DFT results

polar orthorhombic (Pca21) ZrO2 with Sn on 6.25% of the cation sites, (001) film at 0% biaxial strain, one quasi-random Zr30Sn2O64 cell by r2SCAN+rVV10 => mean q$_{B}$(Sn) 2.60 e, mean q$_{B}$(Zr) 2.69 e, mean q$_{B}$(O) -1.34 e